Calculated properties

We ran rigid-ion Morse (force field) on ordered Mg0.5Zn0.5O [#156] and found that its cell volume per atom is 12 Å³/atom.

We ran SevenNet-l3i5 (machine-learned potential) on Tl3TiF6 [#225] and found that its cell volume per atom is 20 Å³/atom.

When VCoB2 [#119] is calculated with DFT (PBEsol), the D(E) averaged from about 0.2 eV below to about 0.2 eV above E_F is 0.496 states/eV per atom.

We ran DFT (PBEsol) on InGaAlP3 [#8] (remark: without LO-TO splitting) and found that its highest phonon wavenumber at q = 0 (without LO–TO splitting) is 424 cm-1.

When TaWMoAl [#216] is calculated with SevenNet-l3i5 (machine-learned potential), the cell volume per atom is 16 Å³/atom.

When wurtzite Si0.5Ge0.5 [#186] (-3.6% uniaxial strain along [0001]) is calculated with DFT-LDA, the minimum optical phonon frequency ω_min at the Γ point (imaginary modes negative) is 57.04 cm-1.

We ran DFT (PBEsol) on AgBF4 [Cmcm] and found that its static relative permittivity is 6.

We ran MACE-MPA-0+D3(BJ) (machine-learned potential) on Y3Sc4N7 [#166] (R-3m order with 43% unlike pairs) and found that its Debye temperature derived from elastic moduli is 764.9 K.